tetragonal InPd8Ni4Sc3 (I4/mmm)
functional: r²SCAN
bulk modulus: 160 GPa